ordered In₀.₅Ga₀.₅P₀.₅Sb₀.₅ [Pmm2], under biaxial strain of -1.2% in the (100) plane / vdW-DF-cx / V/N 27.2 Å³ per atom